First-principles data

crystal & symmetry & case & theory & remark & result \\
\hline
HfN & Fm-3m & Ru migration by the vacancy mechanism, on Hf's site, paired with a vacancy of Hf & DFT (r2SCAN) & this method missed its lab check; a lower path may be missing & activation energy of diffusion at a fixed vacancy concentration 2.76 eV \\
a free-standing (0001) film of 6 cation layers cut from wurtzite (P63mc) AlN & - & 2×2 cell, with 3 × (Cl⁻ added on the positive face and H⁺ added on the negative face) per 33 Å² cell & PBEsol on r2SCAN+rVV10 geometries & not checked against measurements & specific surface energy (mean of both faces, relative to the crystal and free HCl at 0 K) 0.05 J/m^2; total energy referenced to the bulk P63mc wurtzite crystal and isolated HCl molecules (T = 0 K) 9.1 meV per cation; adsorption energy ΔE$_{ads}$ of HCl on the bare slab, normalized per pair of surface charges added (negative if stabilizing) -4.936 eV \\
the reaction MoCl* → Mo* + Cl* on Mo/N-terminated β-Mo2N(001) & - & - & r2SCAN+rVV10//rev-vdW-DF2 & the same calculation in rev-vdW-DF2 missed its lab check & reaction barrier measured from the adsorbed reactant 0.54 eV \\
PtSi & Pnma & isolated [100] nanowire with a diameter of 0.45 nm, made, 6-atom Pt$_{3}$Si$_{3}$ repeat unit & PBEsol on rescaled r2SCAN geometries & not checked against measurements; partly reconstructed from the ideal cut & per-atom excess energy E$_{exc}$ vs. bulk (0 K) 1.569 eV/atom; surface excess energy based on nominal area at 0 K 1.90 J/m^2 \\